Relaxed structures from a DFT study of an O vacancy near the interface of amorphous La2O3 on amorphous HfO2

They can include metastable forms and reference structures, such as a clean host or a free molecule. Learned potentials proposed many of the starting structures, and made any amorphous part.

A periodic cell (Hf40La36O133), relaxed in HSE06:
209
Lattice="11 0 0 0 11 0 0 0 24.8596" pbc="T T T"
La 1.97 9.268 0.072
O 4.434 6.201 0.306
Hf 9.64 7.178 0.309
O 8.264 2.226 0.359
La 1.121 4.795 0.438
O 0.525 7.552 0.829
La 7.588 10.584 0.89
O 0.735 10.915 0.887
La 4.47 1.961 1.116
La 7.584 4.408 1.401
O 8.807 8.557 1.434
O 0.292 2.989 1.54
O 9.558 5.615 1.606
O 5.895 8.645 1.553
O 2.876 8.642 2.045
O 6.081 0.612 2.326
O 4.303 3.713 2.533
La 4.043 5.964 2.764
O 1.563 5.64 2.905
La 0.848 0.772 2.998
O 6.44 5.838 2.996
O 3.323 0.85 3.18
La 0.868 7.892 3.248
La 4.592 9.789 3.218
La 7.765 7.778 3.412
O 9.552 0.24 3.467
O 8.14 3.52 3.491
La 10.623 4.186 3.607
La 7.632 1.274 4.06
O 9.836 7.791 4.411
O 1.145 9.943 4.441
O 1.106 2.599 4.517
O 6.68 9.444 4.55
La 3.564 2.748 4.599
La 6.567 4.63 5.026
O 4.192 5.074 5.001
O 3.947 8.269 5.012
O 5.892 2.401 5.452
La 9.952 10.034 5.665
O 10.165 4.329 5.828
O 7.377 6.637 5.781
O 8.568 0.865 6.206
La 2.719 10.358 6.227
O 0.79 7.467 6.518
La 5.788 8.291 6.517
La 2.799 6.369 6.583
La 9.676 6.485 6.605
O 2.901 1.832 6.726
La 0.597 2.595 6.892
O 0.658 10.721 7.148
O 5.111 10.427 7.174
La 6.676 1.14 7.455
O 9.218 8.751 7.619
O 1.78 4.447 7.691
O 3.145 8.555 7.832
O 4.465 5.572 8.063
La 3.915 3.302 8.415
La 0.689 8.759 8.529
O 6.513 3.051 8.723
O 9.657 5.91 8.887
O 5.988 8.073 9.096
O 0.559 2.27 9.306
La 4.397 9.861 9.43
O 7.501 0.122 9.496
O 4.354 1.224 9.711
La 7.76 4.805 9.686
La 8.129 8.904 9.665
La 0.575 4.805 9.931
O 1.756 6.991 10.02
O 2.136 10.205 10.011
La 4.032 6.497 10.084
La 9.741 1.001 10.205
O 10.305 9.627 10.347
O 2.885 3.907 10.47
O 9.33 3.471 10.608
La 2.148 1.287 10.832
La 6.145 1.862 11.171
O 5.86 4.174 11.22
O 3.933 8.495 11.572
O 7.853 5.955 11.795
La 1.341 8.789 11.75
O 8.341 1.24 12.091
O 0.067 1.323 12.238
O 7.7 9.563 12.312
O 4.369 5.867 12.439
O 10.777 7.133 12.392
O 0.914 4.667 12.451
La 3.105 3.902 12.838
La 9.644 3.253 12.914
Hf 6.365 5.167 12.9
La 8.659 7.696 13.13
O 2.077 10.802 13.139
O 7.224 3.342 13.383
Hf 4.211 7.686 13.37
Hf 8.039 0.027 13.583
O 6.014 0.796 13.557
O 2.2 7.518 13.62
O 6.217 7.219 13.704
Hf 0.718 6.184 13.84
Hf 3.934 0.363 13.963
Hf 0.428 0.575 14.141
O 9.861 9.896 14.139
O 4.4 9.43 14.434
O 9.572 1.499 14.535
O 5.215 4.384 14.523
O 1.275 2.316 14.626
O 10.569 4.591 14.751
Hf 6.261 2.477 14.935
O 2.359 5.049 14.913
O 7.869 5.853 14.861
O 4.15 2.011 14.992
O 10.283 7.256 15.053
O 4.437 7.056 15.508
O 7.631 8.977 15.459
O 7.464 0.788 15.646
Hf 6.541 7.144 15.777
O 2.662 10.862 15.886
Hf 1.096 3.728 15.997
O 8.051 3.325 16.07
Hf 4.099 4.911 16.14
Hf 9.692 8.964 16.07
O 10.956 0.041 16.203
Hf 9.367 5.473 16.168
Hf 3.916 9.12 16.419
O 5.089 0.043 16.452
Hf 9.256 1.463 16.647
O 5.432 3.003 16.857
O 2.896 3.43 16.862
O 0.372 5.674 16.918
Hf 6.805 10.288 17.024
O 8.657 7.214 17.068
Hf 3.743 1.534 17.155
O 10.661 2.907 17.183
O 5.903 5.577 17.231
O 2.207 8.384 17.216
O 5.729 8.483 17.219
O 8.8 10.467 17.431
Hf 1.421 10.366 17.555
O 3.323 6.044 17.661
O 10.82 8.968 17.743
Hf 7.086 3.658 17.857
O 1.83 1.393 18.045
O 8.716 4.905 18.056
O 7.894 1.829 18.205
O 3.471 10.348 18.244
Hf 1.412 6.617 18.319
O 1.411 4.519 19.02
Hf 4.814 6.258 18.989
O 6.217 10.34 18.973
O 4.585 1.712 19.135
O 10.098 1.068 19.173
Hf 0.555 2.643 19.187
Hf 8.86 6.542 19.199
O 8.454 8.525 19.239
Hf 9.832 10.03 19.333
O 0.911 10.326 19.569
O 6.824 6.537 19.656
O 10.833 6.978 19.655
O 6.997 3.422 19.861
O 4.418 4.571 19.866
Hf 4.444 10.82 19.936
O 2.693 6.661 20.097
O 4.762 7.957 20.086
Hf 6.659 8.657 20.15
O 9.923 3.327 20.322
Hf 8.424 1.88 20.353
Hf 5.23 2.858 20.802
Hf 2.411 4.695 20.843
O 8.445 10.772 20.785
O 1.696 2.637 20.869
O 3.132 9.674 21.138
O 10.328 9.155 21.248
O 9.049 5.894 21.291
O 5.709 9.986 21.395
O 0.624 5.236 21.509
Hf 1.211 9.982 21.479
O 4.103 1.086 21.652
O 6.684 1.7 21.652
Hf 3.592 7.68 21.843
O 7.539 7.982 21.803
Hf 10.805 7.052 21.933
O 3.704 3.518 22.069
Hf 10.107 4.065 22.285
O 6.091 4.273 22.29
O 9.073 2.224 22.411
O 1.523 8.162 22.43
Hf 7.33 5.974 22.483
Hf 8.551 9.605 22.532
O 2.983 5.876 22.582
O 1.095 0.459 22.72
O 5.361 6.726 22.697
Hf 2.447 2.065 22.872
Hf 4.99 10.764 23.113
O 9.674 8.108 23.344
O 0.627 3.15 23.392
O 8.377 4.429 23.412
Hf 7.252 2.603 23.476
Hf 4.477 4.799 23.628
O 4.104 8.872 23.639
O 10.605 5.795 23.665
O 6.692 9.482 23.821
O 9.082 10.761 23.971
O 3.376 0.633 24.134
O 6.062 1.011 24.22
O 7.405 6.659 24.436
O 3.056 3.47 24.464
La 10.463 1.477 24.602
Hf 5.683 7.794 24.632
O 5.862 3.662 24.738

A periodic cell (Hf40La36O133, charge -1, net moment 1 μB), relaxed in HSE06:
209
Lattice="11 0 0 0 11 0 0 0 24.8596" pbc="T T T"
La 1.975 9.151 0.132
La 1.181 4.66 0.315
O 4.42 6.155 0.298
O 8.28 2.171 0.37
Hf 9.666 7.113 0.367
O 0.57 7.392 0.899
La 7.577 10.523 0.909
O 0.728 10.829 0.881
La 4.385 1.927 1.094
O 0.32 2.992 1.499
La 7.596 4.351 1.493
O 8.819 8.496 1.461
O 5.886 8.589 1.574
O 9.53 5.586 1.695
O 2.89 8.546 2.083
O 6.03 0.597 2.269
O 3.759 3.769 2.365
La 4.04 5.949 2.831
La 0.784 0.775 2.982
O 6.377 5.716 3.046
O 3.275 0.824 3.096
La 4.562 9.773 3.244
O 9.524 0.186 3.444
La 0.817 7.956 3.374
La 7.68 7.705 3.456
O 8.173 3.492 3.568
La 10.633 4.25 3.707
O 1.593 5.856 3.751
La 7.591 1.258 4.002
O 1.014 2.57 4.531
La 3.496 2.732 4.531
O 9.734 7.864 4.467
O 6.56 9.371 4.509
O 1.122 10.014 4.482
O 4.277 4.927 5.011
O 3.832 8.256 5.06
O 5.788 2.264 5.246
La 6.574 4.523 5.322
La 9.889 10.082 5.696
O 7.318 6.664 5.824
O 10.112 4.385 5.877
O 8.415 0.852 6.167
La 2.605 6.368 6.312
La 2.675 10.409 6.276
O 0.694 7.643 6.506
La 9.61 6.571 6.618
La 5.65 8.232 6.608
O 2.876 1.933 6.718
La 0.587 2.608 6.921
O 5.061 10.464 7.154
O 0.578 10.873 7.173
La 6.54 1.243 7.401
O 1.732 4.529 7.642
O 9.149 8.82 7.66
O 4.342 5.896 7.839
O 6.504 3.578 7.879
O 3.049 8.715 7.904
La 3.909 3.519 8.298
La 0.645 8.838 8.546
O 9.624 5.968 8.891
O 5.915 8.205 9.111
O 0.598 2.369 9.334
O 7.467 0.302 9.486
O 4.468 1.467 9.519
La 4.362 10.025 9.466
La 7.753 4.798 9.567
La 8.057 9.033 9.681
La 0.546 4.888 9.902
La 3.9 6.653 9.936
O 1.629 7.108 10.014
O 2.071 10.354 10.034
La 9.794 1.039 10.189
O 2.908 4.186 10.364
O 10.254 9.662 10.37
O 9.272 3.445 10.537
La 2.206 1.404 10.841
O 5.935 4.116 11.072
La 6.137 1.755 11.263
O 3.836 8.51 11.526
O 7.856 5.969 11.736
La 1.311 8.858 11.762
O 8.41 1.225 12.101
O 0.113 1.361 12.228
O 4.43 5.907 12.304
O 7.706 9.572 12.311
O 0.863 4.666 12.407
O 10.772 7.156 12.386
La 3.111 4.023 12.733
Hf 6.366 5.146 12.77
La 9.646 3.258 12.88
La 8.654 7.69 13.114
O 2.093 10.836 13.144
O 7.234 3.356 13.334
Hf 4.222 7.7 13.299
Hf 8.101 0.023 13.597
O 6.101 0.813 13.559
O 2.217 7.495 13.575
O 6.222 7.2 13.657
Hf 4.003 0.365 13.782
Hf 0.716 6.187 13.812
Hf 0.459 0.598 14.147
O 9.894 9.885 14.131
O 5.202 4.379 14.449
O 4.409 9.435 14.39
O 9.594 1.503 14.533
O 1.286 2.318 14.638
O 10.575 4.588 14.735
Hf 6.268 2.482 14.899
O 2.36 5.046 14.881
O 7.894 5.868 14.864
O 4.199 1.917 14.99
O 10.312 7.251 15.042
O 4.429 7.039 15.448
O 7.663 8.931 15.458
O 7.487 0.748 15.654
Hf 6.513 7.118 15.724
O 2.668 10.832 15.937
O 8.052 3.297 16.05
Hf 1.106 3.736 15.988
Hf 4.106 4.891 16.092
Hf 9.726 8.947 16.073
O 10.966 0.018 16.204
Hf 9.385 5.477 16.16
Hf 3.918 9.123 16.382
O 5.109 10.991 16.508
Hf 9.268 1.435 16.648
O 5.439 2.999 16.825
O 2.913 3.401 16.817
O 0.391 5.66 16.913
Hf 6.828 10.234 17.019
Hf 3.754 1.495 17.107
O 8.748 7.21 17.1
O 10.678 2.885 17.175
O 5.911 5.564 17.183
O 2.222 8.355 17.202
O 5.728 8.441 17.185
O 8.819 10.432 17.446
O 3.333 6.014 17.633
Hf 1.44 10.342 17.572
Hf 7.095 3.634 17.834
O 10.847 8.946 17.758
O 8.722 4.881 18.035
O 1.853 1.368 18.055
O 7.91 1.811 18.203
Hf 1.434 6.612 18.305
O 3.475 10.286 18.279
O 1.429 4.485 19.003
Hf 4.831 6.242 18.953
O 6.246 10.28 18.979
O 4.619 1.675 19.124
O 10.113 1.038 19.159
Hf 0.57 2.612 19.166
Hf 8.886 6.515 19.185
O 8.48 8.497 19.269
Hf 9.85 10.002 19.348
O 6.843 6.519 19.612
O 0.924 10.296 19.598
O 10.855 6.942 19.661
O 7.018 3.409 19.847
O 4.452 4.555 19.836
Hf 4.471 10.785 19.928
O 2.705 6.633 20.084
O 4.781 7.911 20.099
Hf 6.679 8.611 20.163
O 9.934 3.293 20.318
Hf 8.437 1.852 20.351
Hf 5.258 2.83 20.774
Hf 2.43 4.665 20.817
O 8.481 10.745 20.81
O 1.711 2.606 20.852
O 3.16 9.638 21.167
O 9.064 5.853 21.303
O 10.344 9.103 21.272
O 5.734 9.949 21.404
O 0.646 5.194 21.514
Hf 1.233 9.93 21.497
O 4.121 1.049 21.648
O 6.708 1.686 21.639
O 7.558 7.933 21.82
Hf 10.818 7.006 21.946
Hf 3.612 7.635 21.851
O 3.732 3.493 22.02
Hf 10.108 4.025 22.275
O 6.119 4.233 22.312
O 9.087 2.184 22.418
O 1.541 8.105 22.443
Hf 7.358 5.934 22.519
Hf 8.575 9.549 22.549
O 2.999 5.829 22.579
O 1.091 0.435 22.697
O 5.381 6.676 22.705
Hf 2.482 2.008 22.813
Hf 4.993 10.703 23.119
O 0.634 3.11 23.38
O 8.399 4.384 23.425
O 9.703 8.057 23.387
Hf 7.258 2.563 23.499
Hf 4.508 4.759 23.617
O 10.621 5.733 23.674
O 4.106 8.811 23.657
O 6.689 9.427 23.839
O 9.074 10.714 23.988
O 3.374 0.58 24.122
O 6.06 0.973 24.197
O 3.071 3.385 24.369
O 7.413 6.609 24.464
La 10.474 1.413 24.581
Hf 5.682 7.736 24.659
O 5.862 3.624 24.78

A periodic cell (Hf40La36O133, charge -2), relaxed in HSE06:
209
Lattice="11 0 0 0 11 0 0 0 24.8596" pbc="T T T"
La 1.973 9.143 0.144
La 1.183 4.654 0.325
O 4.413 6.151 0.3
O 8.275 2.164 0.371
Hf 9.662 7.107 0.377
O 0.563 7.393 0.914
La 7.574 10.523 0.917
O 0.724 10.823 0.883
La 4.377 1.926 1.095
O 0.316 2.986 1.498
La 7.587 4.348 1.503
O 8.805 8.49 1.463
O 5.873 8.588 1.581
O 9.527 5.574 1.696
O 2.887 8.538 2.09
O 6.021 0.601 2.264
O 3.739 3.775 2.354
La 4.036 5.952 2.836
La 0.774 0.774 2.985
O 6.369 5.719 3.035
O 3.267 0.829 3.08
La 4.554 9.776 3.255
O 9.513 0.187 3.433
La 0.815 7.957 3.398
La 7.661 7.709 3.468
O 8.167 3.489 3.574
La 10.621 4.249 3.712
O 1.587 5.853 3.754
La 7.576 1.252 4.01
O 1.003 2.57 4.523
La 3.486 2.735 4.526
O 9.722 7.868 4.462
O 6.556 9.393 4.497
O 1.125 10.021 4.482
O 4.271 4.92 5.009
O 3.83 8.248 5.051
O 5.769 2.259 5.238
La 6.566 4.516 5.354
La 9.879 10.088 5.706
O 7.305 6.674 5.821
O 10.103 4.391 5.877
O 8.4 0.848 6.162
La 2.598 6.376 6.309
La 2.676 10.413 6.294
O 0.683 7.651 6.479
La 9.599 6.579 6.618
La 5.626 8.225 6.644
O 2.87 1.935 6.705
La 0.591 2.607 6.924
O 5.052 10.46 7.143
O 0.565 10.883 7.168
La 6.518 1.243 7.415
O 1.742 4.536 7.622
O 9.147 8.82 7.653
O 6.53 3.613 7.809
O 4.359 5.929 7.813
O 3.037 8.702 7.892
La 3.913 3.54 8.289
La 0.644 8.831 8.544
O 9.625 5.98 8.883
O 5.905 8.222 9.123
O 0.614 2.374 9.312
O 4.531 1.507 9.428
O 7.502 0.298 9.463
La 4.358 10.049 9.509
La 7.766 4.787 9.562
La 8.059 9.043 9.694
La 0.538 4.878 9.903
La 3.888 6.653 9.934
O 1.614 7.111 10.004
O 2.051 10.372 10.011
La 9.835 1.042 10.184
O 2.909 4.219 10.346
O 10.259 9.66 10.361
O 9.327 3.473 10.529
La 2.262 1.42 10.867
O 5.932 4.174 11.012
La 6.129 1.744 11.242
O 3.798 8.488 11.514
O 7.861 5.981 11.731
La 1.308 8.873 11.755
O 8.443 1.239 12.081
O 0.144 1.356 12.233
O 4.415 5.916 12.306
O 7.74 9.578 12.304
O 0.825 4.67 12.401
O 10.77 7.174 12.389
La 3.096 4.037 12.732
Hf 6.354 5.146 12.73
La 9.653 3.265 12.876
La 8.652 7.692 13.128
O 2.112 10.836 13.146
O 7.244 3.382 13.304
Hf 4.213 7.711 13.296
O 6.159 0.811 13.537
Hf 8.132 0.043 13.582
Hf 4.06 0.363 13.629
O 6.217 7.202 13.648
O 2.209 7.51 13.583
Hf 0.714 6.192 13.806
O 9.915 9.882 14.141
Hf 0.485 0.601 14.152
O 5.194 4.381 14.437
O 4.408 9.45 14.383
O 9.607 1.499 14.527
O 1.283 2.328 14.648
O 10.576 4.594 14.744
Hf 6.237 2.481 14.85
O 2.35 5.056 14.89
O 7.896 5.885 14.888
O 4.218 1.851 14.977
O 10.321 7.25 15.051
O 4.416 7.034 15.438
O 7.676 8.907 15.476
O 7.494 0.726 15.655
Hf 6.492 7.114 15.712
O 8.061 3.287 16.038
Hf 1.101 3.745 15.997
O 2.652 10.825 15.99
Hf 4.102 4.887 16.082
Hf 9.741 8.95 16.082
O 10.964 0.016 16.216
Hf 9.388 5.483 16.167
Hf 3.912 9.14 16.373
Hf 9.265 1.428 16.633
O 5.111 10.97 16.55
O 5.433 2.993 16.805
O 2.915 3.388 16.798
O 0.392 5.656 16.93
Hf 6.837 10.216 17.017
Hf 3.751 1.48 17.074
O 8.797 7.213 17.132
O 10.68 2.874 17.184
O 5.906 5.56 17.177
O 2.221 8.346 17.206
O 5.72 8.429 17.181
O 8.824 10.427 17.463
O 3.33 6.003 17.636
Hf 1.441 10.338 17.598
Hf 7.094 3.614 17.808
O 10.853 8.946 17.778
O 8.71 4.876 18.033
O 1.857 1.365 18.077
O 7.923 1.806 18.204
Hf 1.438 6.623 18.306
O 3.468 10.254 18.313
Hf 4.836 6.24 18.944
O 1.434 4.475 19.007
O 6.254 10.266 18.986
O 4.625 1.669 19.125
O 10.117 1.034 19.196
Hf 0.571 2.604 19.17
Hf 8.892 6.51 19.182
O 8.485 8.492 19.292
Hf 9.849 10 19.364
O 6.846 6.519 19.608
O 0.924 10.293 19.624
O 10.858 6.938 19.674
O 7.012 3.405 19.833
O 4.451 4.56 19.839
Hf 4.478 10.784 19.927
O 2.696 6.636 20.09
O 4.782 7.9 20.108
Hf 6.679 8.604 20.171
Hf 8.438 1.856 20.349
O 9.929 3.3 20.323
Hf 5.259 2.828 20.764
Hf 2.429 4.664 20.815
O 8.478 10.742 20.825
O 1.707 2.605 20.864
O 3.165 9.638 21.19
O 9.065 5.85 21.316
O 10.344 9.101 21.29
O 5.735 9.943 21.413
O 0.647 5.19 21.522
Hf 1.235 9.926 21.516
O 6.709 1.691 21.637
O 4.121 1.047 21.654
O 7.553 7.927 21.832
Hf 3.612 7.63 21.855
O 3.736 3.492 22.018
Hf 10.816 7.001 21.953
Hf 10.108 4.022 22.281
O 6.123 4.234 22.314
O 9.087 2.182 22.424
Hf 7.359 5.931 22.529
O 1.54 8.099 22.457
O 2.999 5.826 22.582
Hf 8.571 9.544 22.557
O 1.088 0.437 22.706
O 5.38 6.672 22.712
Hf 2.483 2.008 22.813
Hf 4.985 10.696 23.122
O 0.633 3.108 23.388
O 8.4 4.381 23.435
O 9.696 8.048 23.396
Hf 7.256 2.561 23.5
Hf 4.508 4.757 23.614
O 10.625 5.729 23.684
O 4.103 8.805 23.668
O 6.685 9.422 23.849
O 9.073 10.706 23.998
O 3.369 0.576 24.127
O 6.056 0.97 24.192
O 3.07 3.382 24.366
O 7.408 6.602 24.475
La 10.471 1.411 24.583
Hf 5.679 7.732 24.668
O 5.859 3.622 24.78
